Calculations on PtCu₃ [R-3m, no. 166] (fixed PtNi₃ cell) with PBEsol yield a min. optical phonon freq. at Γ (imag. as negative) of 75.24 cm^-1. Calculations on GaSiO₃ [P-31m, no. 162] (under +2.25% shear between [0001] and [11-20]) with PBEsol yield a min. optical phonon freq. at Γ (imag. as negative) of 182.1 cm^-1, an average high-frequency dielectric constant of 3.556 and a n_avg (long-wavelength limit, mean over directions) of 1.886. Calculations on ordered RhBiSe₀.₇₅S₀.₂₅ [R3, no. 146] (+0.8% [11-20] uniaxial strain) with PET-OMAD-S (machine-learned potential) (remark: without LO-TO splitting) yield a highest Γ-point phonon frequency of 286 cm^-1. Calculations on Mg3NbIr4 [P4/mmm] with r2SCAN yield a 300 K lattice-scattering resistivity in the basal plane of 6.121 μΩ-cm, a phonon contribution to the c-axis resistivity at room temperature of 3.647 μΩ-cm, an electron-phonon coupling constant λ of 0.132 and an average distance an electron travels between collisions at room temperature of 33.33 nm. Calculations on Ti2CrN [R-3m] with PBEsol yield a density of states N(E) averaged over approximately EF ± 0.2 eV of 0.872 states/eV per atom, an average Fermi velocity of 2.453 10⁵ m/s, a spin polarization around the Fermi energy of -11.86 %, an elastic constant C11 of 366.3 GPa, an elastic constant C12 of 123.2 GPa and an elastic constant C13 of 102.9 GPa. With evGW0@r2SCAN, we obtain for BeGaAlTe4 [I-4] (+1.6% biaxial strain in the (001) plane) a theoretical Eg (direct) of 2.634 eV. Calculations on CsNa₂BN₂ [I4/mmm, no. 139] with PET-OMAD-S (machine-learned potential) (remark: without LO-TO splitting) yield a highest Γ-point phonon frequency of 1612 cm^-1. With HSE12s, we obtain for Rb₄H₄TeSSe₂ [Cm, no. 8] (fixed Cs₄H₄TeSSe₂ cell) a theoretical band gap of 3.3 eV. Calculations on LiIrO2 [P-3m1] with r2SCAN yield an enthalpy of formation of -1.1 eV atom⁻¹. With r2SCAN, we obtain for Sr2MnZnO2Se2 [Cm] a unit-cell edge length a of 7.004 Å, a lattice parameter b of 4.048 Å, a length of lattice vector c of 11.85 Å, a calculated density of 4.799 g/cm3, an average nearest-neighbor distance of 2.189 Å and a conventional unit cell angle β of 90.09 °. Calculations on Li₃NbTe₄ [P-43m, no. 215] with r2SCAN yield an enthalpy of formation of -0.8 eV atom⁻¹. With N12, we obtain for Ca₅MgSSe₅ [Cm, no. 8] an enthalpy of formation of -1.7 eV atom⁻¹. With HSE06, we obtain for BaS2 [Immm] (+2.4% biaxial strain in the (010) plane) a min. optical phonon freq. at Γ (imag. as negative) of 98.51 cm^-1. Calculations on LaAlPAs [R3m, no. 160] with MACE-MPA-0+D3(BJ) (machine-learned potential) yield a min. optical phonon freq. at Γ (imag. as negative) of -34.94 cm^-1. Calculations on calcium wolframate [P2/c, no. 13] with r2SCAN yield a Hill-averaged shear modulus GH of 36.80 GPa, an E_VRH of 96.34 GPa, a polycrystalline Poisson's ratio ν (Hill average) of 0.309, an isotropic aggregate VP of 4.634 km s⁻¹ and a transverse sound velocity vt of the polycrystalline aggregate of 2.437 km s⁻¹. As measured, CaWO4 (I41/a) has a shear modulus of 37 GPa, a Young's modulus of 96 GPa and a Poisson's ratio of 0.29. As measured, CaWO4 (tetragonal, I41/a) has a longitudinal speed of sound of 4.553 km/s (295 K, Hill average of single-crystal elastic constants) and a transverse speed of sound of 2.466 km/s (293 K, Hill average of single-crystal elastic constants). With HSE06, we obtain for In4Al2AsP5 [P3m1] a theoretical Eg (direct) of 1.523 eV and a hole effective mass (harmonic mean over directions) of 0.258 m₀.